Computed values

compound; space group; system; theory; remark; result
L12 ScPt3; Pm-3m; r2SCAN structure; r2SCAN + SOC + Boltzmann transport with a constant mean free path; the same calculation in r2SCAN missed its lab check; ordinary R_H at 295 K (low-field limit, negative if electron-like) 2.44 ×10⁻¹⁰ m³/C
monoclinic ZrO2; -; interstitial Ag atom; G₀W₀@r2SCAN + r2SCAN relaxation energies; "a lower state may be missing; less sure for a partly filled d or f shell; an unsure finite-size correction; the host's gap may be too narrow; not converged with the cell's size; not checked against measurements"; transition level ε(3+/2+) measured from the VBM 1.16 eV
gaseous Re(CO)5; -; -; ωB97M-V//PBE0-D3(BJ); -; ground-state spin multiplicity 2
freestanding monolayer h-BN with Sn substituted at the N site; -; -; r2SCAN+rVV10; "depends on the cell's size; not checked against measurements"; formation energy when neutral (from α-Sn and N2 gas) 8.59 eV
monoclinic HfO2; -; Hf-site Ni, charge +2, spin 1, about C1 symmetry, nucleus: O with 1 Ni at 1.94 Å and 2 Hf at 2.33 to 2.48 Å, with the most spin; HSE06; a lower, rearranged state exists; spin-up minus spin-down p occupation in the atom's PAW sphere 0.757 electrons
free pair of neutral phosphorus and tin atoms; -; lowest electronic state found, the interaction energy over the bare nuclei's repulsion; scalar-relativistic r2SCAN; not checked against measurements; "interatomic screening function at 0.25 Å separation 0.185; interatomic screening function at 0.3 Å separation 0.148; interatomic screening function at 0.35 Å separation 0.120; interatomic screening function at 0.4 Å separation 0.0962; interatomic screening function at 0.45 Å separation 0.0781; interatomic screening function at 0.5 Å separation 0.0643"
beta-Si3N4; -; interstitial O atom, charge -1, spin 1/2, about Cs symmetry, nucleus: Si with 4 N at 1.74 Å, 3.06 Å from the atom with the most spin; HSE06; "this charge is never the stable one; the isotropic part lacks core polarization"; "²⁹Si principal hyperfine coupling constant (smallest in magnitude) -0.34 MHz; ²⁹Si principal hyperfine coupling constant (intermediate in magnitude) -0.39 MHz; ²⁹Si principal hyperfine coupling constant of largest magnitude -1.95 MHz"
gas-phase dissociative ionization e⁻ + Ir(PMe3) → Ir + PMe3⁺ + 2 e⁻; -; -; B2GP-PLYP-D3(BJ)//ωB97X-D3(BJ); "not checked against measurements; includes a large, rough spin-orbit shift"; thermochemical threshold at 0 K 10.70 eV
[Hf(C3H2O4)(OH)2(H2O)3] = [Hf(C3H2O4)(OH)3(H2O)]⁻ + H2O + H⁺ in water; -; ligand, in any protonation state: malonate; PBE0-D3(BJ)/SMD//B3LYP-D4 with no outer waters and a literature proton hydration energy; "the same calculation in ωB97M-V/SMD missed its lab check; the method's mean absolute error on like measurements is 4.1 log units"; pKa (25 °C) 2.1
reaction Ta((CH3)3CN)(N(CH3)2)2(NH2)* + H* → Ta((CH3)3CN)(N(CH3)2)(NH2)* + HN(CH3)2* on N-terminated ε-TaN(10-11); -; -; rev-vdW-DF2; this method puts whole depositions too far uphill; ΔE_rxn (species adsorbed separately) -0.44 eV
SiH2(NEt2)2 adsorbed on Si(100)-(2×1), with one F on each dimer atom; -; coverage 0.42 per nm², intact; HSE06-D3//r2SCAN+rVV10; not checked against measurements; adsorption energy (negative if bound) -0.63 eV
AlN:Zn,Si (25 and 25 cat%, respectively), layered hexagonal structure with the layers fixed flat; -; stress-free, one quasi-random Al24Zn12Si12N48 cell; HSE06 on r2SCAN+rVV10 geometries; not checked against measurements; total energy difference with respect to the wurtzite phase 388.4 meV per formula unit
elementary step CH3CH2CH2CH2* + * → CH3CH2CH2CH* + H* on Ru(10-15); -; -; rev-vdW-DF2; not checked against measurements; ΔE_rxn (species adsorbed separately) -0.17 eV
gaseous IrBr4⁺; -; singlet, cation of: iridium tetrabromide; ωB97X-D3(BJ); -; "Hirshfeld partial charge on iridium 0.35 e; per-atom Br Hirshfeld charge 0.16 e"
bare alpha-Al2O3 (0001); -; "surface Al atom (bonded to 3 O, and to F of the adsorbate; 0.3 Å above the adsorbate-free surface's top heavy atom; one of 2 alike) beside the adsorbed product of the step MoF6 → MoF5* + F*, coverage 0.73 per nm²"; HSE06 ΔSCF on r2SCAN+rVV10 geometries; "its lab check passed, but had no case like this; its calibration, in a metal, may not carry over; the product may have lower forms"; Al 2p3/2 XPS binding energy referred to the vacuum level of the surface before adsorption and calibrated to a single measured peak 79.12 eV
gas-phase reaction In(NHtBu)3 → In(NHtBu)2 + NHtBu; -; -; CCSD(T)//PBE0-D3(BJ); not checked against measurements; bond dissociation energy at 298 K (as an enthalpy) 278.7 kJ mol⁻¹